Calculated properties

Compound, Symmetry, Method, Result
C11H14N2O6S, P21, r2SCAN+rVV10, field gradient Vzz (S) 3.62 ×10²¹ V/m²; field gradient's asymmetry (S) 0.42; quadrupole coupling size (S) 6.08 MHz; highest NQR line (S) 3.13 MHz
rubidium disulfide, P-62m, r2SCAN+rVV10, elastic constant (C11) 32.4 GPa; elastic constant (C12) 18.8 GPa; elastic constant (C13) 14.3 GPa; elastic constant (C33) 22.1 GPa; elastic constant (C44) 11.7 GPa
Sr4Ge3Si, Pmm2, r2SCAN meta-GGA, elastic constant (C44) 27.9 GPa; elastic constant (C55) 27.8 GPa; elastic constant (C66) 46.0 GPa
LaNb2Co9, R-3m, r2SCAN meta-GGA, states at the Fermi level per eV per atom of its element (La 5d) 0.51; states at the Fermi level per eV per atom of its element (La 4f) 0.13; states at the Fermi level per eV per atom of its element (Nb 4d) 1.28; states at the Fermi level per eV per atom of its element (Co 3d) 1.19
LiAg2AsBr6, R3, r2SCAN+rVV10, electron mass (in the ab plane) 1.3 m_e; electron mass (along c) 3.0 m_e
La3HfP5, P63/mcm, r2SCAN meta-GGA, bulk modulus 80 GPa
Rb2Mg(H2P2O7)2·2H2O, P-1, r2SCAN meta-GGA, bulk modulus 24 GPa
BaNi2Sb2, P21/m, r2SCAN meta-GGA, "electrons per atom (filled shells, Ba 5p) 6.0; band centre from the Fermi level (filled shells, Ba 5p) -13.33 eV; electrons per atom (filled shells, Ni 3d) 9.0; band centre from the Fermi level (filled shells, Ni 3d) -1.62 eV; electrons per atom (filled shells, Sb 5s) 1.7; band centre from the Fermi level (filled shells, Sb 5s) -9.63 eV"